DFT results

Calculations on BeCdSn2P4 in I-4 with r²SCAN+rVV10 yield a lattice thermal conductivity in its best direction at 300 K by the Boltzmann equation in r2SCAN of 19.31 W/(m K).
With DFT-r2SCAN, we obtain for Fe₆Ga in R-3m, #166 a bulk modulus of 171 GPa.
Calculations on CoAs₂O₆ in P-31m, #162 (start: r²SCAN) with spin-polarised G₀W₀@r²SCAN yield a margin from the conduction edge up to the lowest empty d level by G0W0 from r2SCAN of 0.00 eV.
In the lab, CdS (hexagonal, P63mc) shows a thermal conductivity of 15.9 W/(m K) (single crystal, 298 K). Calculations on cadmium sulphide (CdS) in P6₃mc, #186 with Boltzmann equation in the hybrid HSE06 yield a ratio of the best direction's lattice thermal conductivity to the worst's at 300 K by the Boltzmann equation in HSE06 of 1.19, a lattice thermal conductivity in its worst direction at 300 K by the Boltzmann equation in HSE06 of 11.00 W/(m K), a mean width of the phonons, as a share of their frequency, in HSE06 at 300 K of 0.7 % and a mean lattice thermal conductivity at 300 K by the Boltzmann equation in HSE06 of 12.39 W/(m K).
Calculations on Si2Te in Pmmn with vdW-DF-cx yield a formation energy of 0.09 eV/atom.
With r²SCAN+rVV10, with independent particles, we obtain for Ba3Bi5 in Fdd2 a film's extinction coefficient k at 193 nm of 1.83, a film's refractive index n at 193 nm of 1.02 and a thickness for an optical density of 3 at 193 nm of 62 nm.
Calculations on Co2V2O7 in P21/c with r²SCAN+U yield a shear modulus of 51 GPa and a Young's modulus of 132 GPa.
With HSEsol, we obtain for Cd₃BeTe₄ in I-42m, #121 a calculated band gap of 2.03 eV.
Calculations on Bi4MgTe7 in P-3m1 with r²SCAN+rVV10 yield a formation energy of -0.39 eV/atom.
Calculations on Ba₃In₂O₆ in I4/mmm, #139 with Boltzmann equation in r²SCAN yield a share of the lattice thermal conductivity that is tunnelling between modes at 300 K by the Boltzmann equation in r2SCAN of 15.31 %, a ratio of the best direction's lattice thermal conductivity to the worst's at 300 K by the Boltzmann equation in r2SCAN of 1.38, a lattice thermal conductivity in its worst direction at 300 K by the Boltzmann equation in r2SCAN of 1.89 W/(m K), a mean width of the phonons, as a share of their frequency, in r2SCAN at 300 K of 5.6 % and a mean lattice thermal conductivity in r2SCAN at 300 K of 2.37 W/(m K).
With r²SCAN+U, we obtain for the (01-15) face of MgNi₄O₈ in R-3m, #166 (different surface termination) (remark: may be polar) a surface energy of 1.18 J/m2.
Calculations on Sc₃MoO₆ in R-3, #148 with r²SCAN+U yield a free path beyond which half of the heat is carried at 300 K by the Boltzmann equation in r2SCAN+U of 64.1 nm and a share of the heat-carrying phonons' scattering that is by four-phonon collisions at 300 K by the Boltzmann equation in r2SCAN+U of 2.7 %.